Simulation summary

## organosilicate glass (SiCOH) with CH3/Si = 1/3 (Si30C10O55H30 model), reaction Si-O + HF → Si-F + H-O of one molecule with one Si-O bond, lowest found in a search over such bonds
PBE0-D3(BJ) on r²SCAN+rVV10 geometries results
remark: barely checked against measurements; the glass is a bond-switching model; probably about 0.2 eV too low, to judge by coupled cluster on molecules
saddle-point energy (isolated molecule + pristine glass taken as zero): 0.65 eV

## a-Si3N4 slab terminated by NH2 (4.3 nm⁻²) and NH (4.3 nm⁻²), reaction [C2H3O2]* + Ru(acac)3 → acac* + [C2H3O2]Ru(acac)2 (Ru(acac)3 = tris(acetylacetonato)ruthenium) at a full inhibitor layer of acetic acid (bound by AcOH + NH2* → C2H3O2* + NH3; 4.3 per nm²), less one molecule per cell,, 1.16 nm² cell
r²SCAN+rVV10 results
remark: not checked against measurements; its edge-sharing tetrahedra may be unusually reactive; one patch of a glass that a learned potential made; the slab has a lower form
apparent barrier (transition state vs. separated reactants): 2.32 eV
transition-state energy relative to the adsorbed state: 3.50 eV
reaction energy from the separated reactants to the adsorbed products: 0.55 eV
overall reaction energy, separated reactants to separated products: 0.82 eV